First-principles data

| crystal | symmetry | method | result |
|---|---|---|---|
| CsYCo2Br8 | C2/m | r²SCAN+U+rVV10 | average volume of cesium atoms by Bader partitioning 40.4 Å3; average volume of yttrium atoms by Bader partitioning 14.8 Å3; average volume of cobalt atoms by Bader partitioning 14.1 Å3; average volume of bromine atoms by Bader partitioning 38.9 Å3 |
| RbOsH2Cl8 | P-1 | r²SCAN+rVV10 | nearest-neighbour H–Cl distance 1.30 angstrom; nearest-neighbour Os–Cl distance 2.29 angstrom; nearest-neighbour Rb–Cl distance 3.47 angstrom |
| In3AlF6 | Fmmm | r2SCAN | number of electrons in occupied 2p states per F atom 5.6; mean energy of the filled fluorine 2p states measured from the valence band edge -4.56 eV |
| LiPbLaSe3 | P21/m | r²SCAN+rVV10 | electric field gradient Vzz at Li 0.042 ×10²¹ V/m²; ηQ(Li) 0.67; absolute value of eQV_zz/h at the lithium nucleus 0.041 MHz; highest-frequency Li NQR line 0.022 MHz; electric field gradient Vzz at Pb -11.4 ×10²¹ V/m²; ηQ(Pb) 0.02 |
| Na2ScInS4 | P2/m | r2SCAN | volume 20.6 Å³/atom |
| Ca3GeBr8 | R-3m | r²SCAN+rVV10 | number of electrons in occupied 4s states per Ge atom 2.0; mean energy of the filled germanium 4s states measured from the valence band edge -5.97 eV; number of electrons in occupied 4p states per Ge atom 1.6; number of electrons in occupied 4p states per Br atom 5.6; mean energy of the filled bromine 4p states measured from the valence band edge -2.00 eV |
| Pt3Al5Si | C2/c | r2SCAN | Pt-5d N(EF) per eV per Pt atom 0.17; Al-3p N(EF) per eV per Al atom 0.36; Si-3p N(EF) per eV per Si atom 0.35 |
| K2AgAlAs2 | Ibam | r²SCAN+rVV10 | nearest-neighbour Al–As distance 2.52 angstrom; nearest-neighbour Ag–As distance 2.80 angstrom; nearest-neighbour K–As distance 3.29 angstrom |